{"formula": "ordered Ga0.5Al0.5Ni", "sg": "Fm-3m, no. 225", "xc": "TPSS", "density of states within about 0.4 eV of the Fermi level [states/eV per atom]": 0.460}
{"formula": "WVS2Se2", "sg": "P3m1, no. 156", "case": "antimony at the tungsten position (Sb(W)), 1-in-4 replacement", "xc": "optB88-vdW", "density of states within about 0.4 eV of the Fermi level [states/eV per atom]": 0.483, "spin polarisation near the Fermi level [%]": -15.31, "net spin moment of the cell [μB]": 2.494, "largest spin moment on one atom [μB]": 0.663}
{"formula": "Fe-Ni compound Fe2Ni3", "sg": "R-3m, no. 166", "case": "manganese at the nickel position (Mn(Ni)) (next to 12 Ni), doped with 16.7% manganese", "xc": "GGA-PBE", "density of states within about 0.4 eV of the Fermi level [states/eV per atom]": 1.305, "spin polarisation near the Fermi level [%]": -29.91, "net spin moment of the cell [μB]": 14.74, "largest spin moment on one atom [μB]": 2.579}
{"formula": "TaTi5C4Si2", "sg": "P3m1, no. 156", "case": "gallium at the silicon position (Ga(Si)) (12-fold site), doped with 25% gallium", "xc": "r²SCAN", "density of states within about 0.4 eV of the Fermi level [states/eV per atom]": 0.299}
{"formula": "Fe-Co-Pt compound FeCo2Pt", "sg": "Pmmm, no. 47", "case": "neutral vacant cobalt site (Vac(Co)), 32 atoms per supercell", "xc": "GGA-PBEsol", "density of states within about 0.4 eV of the Fermi level [states/eV per atom]": 1.126, "spin polarisation near the Fermi level [%]": -45.28, "net spin moment of the cell [μB]": 49.48, "largest spin moment on one atom [μB]": 2.743}
{"formula": "FePtNi6", "sg": "Fm-3m", "case": "Au substituting for Pt, 1 in 4", "xc": "LDA (VWN)", "density of states within about 0.4 eV of the Fermi level [states/eV per atom]": 1.216, "spin polarisation near the Fermi level [%]": -51.01, "largest spin moment on one atom [μB]": 2.917}
{"formula": "A15 V3Ge", "xc": "r²SCAN", "remark": "doubtful", "density of states within about 0.4 eV of the Fermi level [states/eV per atom]": 1.051}
{"formula": "ZrSi2", "sg": "Fddd", "case": "Ga substituting for Si, 1 in 24", "xc": "GGA-PBE", "density of states within about 0.4 eV of the Fermi level [states/eV per atom]": 0.382}